With r²SCAN+D3(BJ), we obtain for triclinic InS$_2$Sb$_3$Te$_4$ (space group P1, no. 1) a V/N of 30.0 Å^3/atom.

With DFT (r2SCAN), we obtain for hexagonal Cu$_2$GaMg$_3$Y$_3$ (space group P$\bar{6}$2m, no. 189) a V/N of 21.9 Å^3/atom.

With DFT-PBEsol, we obtain for rhombohedral Al$_6$N$_5$P (space group R3, no. 146) a V/N of 11.8 Å^3/atom.

With PET-OMat-S (machine-learned potential), we obtain for tetragonal CrMn$_2$Rh$_{12}$W (space group I4/mmm, no. 139) a V/N of 13.9 Å^3/atom.

With PET-MAD-S 1.6 (machine-learned potential), we obtain for orthorhombic La$_2$Pd$_2$SnZn (space group Pmc2$_1$, no. 26) a V/N of 23.2 Å^3/atom.

With hybrid DFT (HSE06), we obtain for monoclinic Cl$_4$O$_2$Pd$_3$Pt (space group C2/m, no. 12) a V/N of 20.4 Å^3/atom.

Calculations on monoclinic Ag$_4$AlAu$_4$ (space group Cm, no. 8) with HSE12 yield a V/N of 17.3 Å^3/atom.

Calculations on Tl4CdHgSi2Te8 (space group P-42m) with DFT (r2SCAN) yield a V/N of 32.7 Å^3/atom.

Calculations on hexagonal CuIn$_3$La$_3$Rh$_2$ (space group P$\bar{6}$2m, no. 189) with r²SCAN+SOC yield a V/N of 23.1 Å^3/atom.

With hybrid DFT (HSE06), we obtain for tetragonal ordered Ba$_{0.25}$Sr$_{0.75}$InP (space group I4mm, no. 107) a V/N of 30.2 Å^3/atom.

Calculations on Ti2GaSi3 (space group Amm2) with DFT-PBEsol yield a V/N of 14.4 Å^3/atom.

Calculations on Nd2Al2SiGe3 (space group P3m1) with MACE-MPA-0 (machine-learned potential) yield a V/N of 21.9 Å^3/atom.

Calculations on trigonal AgCu$_2$ (space group P$\bar{3}$m1, no. 164) with PET-MAD-S 1.6 (machine-learned potential) yield a V/N of 13.6 Å^3/atom.

With DFT (r2SCAN), we obtain for monoclinic ordered Ga$_{0.6}$Al$_{0.4}$As$_{0.8}$Sb$_{0.2}$ (space group C2, no. 5) a V/N of 24.0 Å^3/atom.

With PET-OMat-S (machine-learned potential), we obtain for orthorhombic Co$_2$HfZnZr (space group Imm2, no. 44) a V/N of 15.7 Å^3/atom.

Calculations on Fe2Pd8Al (space group C2/m) with DFT (r2SCAN) yield a V/N of 14.4 Å^3/atom.

With rVV10, we obtain for monoclinic AsO$_6$SbU (space group Cm, no. 8) a V/N of 14.7 Å^3/atom.

With hybrid DFT (HSE06), we obtain for BaOsCoO6 (space group P312) a V/N of 14.0 Å^3/atom.

With PET-OMAD-S (machine-learned potential), we obtain for tetragonal Ag$_4$Br$_4$SSr$_4$Te$_3$ (space group I4mm, no. 107) a V/N of 26.2 Å^3/atom.

With MACE-MPA-0 (machine-learned potential), we obtain for Cd2OSe (space group Cmc21) a V/N of 21.0 Å^3/atom.

Calculations on monoclinic Al$_2$Ni$_4$SnY (space group C2/m, no. 12) with PET-OMat-S (machine-learned potential) yield a V/N of 15.8 Å^3/atom.

Calculations on tetragonal Al$_5$Mn$_3$ (space group P4/mmm, no. 123) with DFT-PBEsol yield a V/N of 12.8 Å^3/atom.

With MACE-MPA-0 (machine-learned potential), we obtain for hexagonal CoIr$_3$ (space group P$\bar{6}$m2, no. 187) a V/N of 13.8 Å^3/atom.

Calculations on Pt2Se3S (space group P2/m) with HSE06+D3 yield a V/N of 21.0 Å^3/atom.

Calculations on orthorhombic ordered PbSe$_{0.4}$Te$_{0.6}$ (space group Immm, no. 71) with hybrid DFT (HSE06) yield a V/N of 32.5 Å^3/atom.

Calculations on monoclinic Pd$_8$Sb$_2$Sn (space group C2/m, no. 12) with PET-MAD-S 1.6 (machine-learned potential) yield a V/N of 16.8 Å^3/atom.

With DFT (r2SCAN), we obtain for monoclinic Cl$_2$HgSb$_2$Se$_2$ (space group C2/m, no. 12) a V/N of 29.4 Å^3/atom.

Calculations on CoNi2Au6Ga6 (space group R3) with DFT (r2SCAN) yield a V/N of 16.6 Å^3/atom.

Calculations on trigonal AgAuIn$_2$Pd (space group P3m1, no. 156) with hybrid DFT (HSE06) yield a V/N of 20.2 Å^3/atom.

With DFT (r2SCAN), we obtain for anti-K2NiF4-type Bi$_2$Ca$_4$O a V/N of 26.6 Å^3/atom.

With r²SCAN+D3(BJ), we obtain for tetragonal ordered Mg$_{0.5}$Hg$_{0.5}$Te (space group I$\bar{4}$2d, no. 122) a V/N of 34.0 Å^3/atom.

Calculations on tetragonal Ge$_2$Sn (space group I4$_1$/amd, no. 141) with DFT (r2SCAN) yield a V/N of 26.8 Å^3/atom.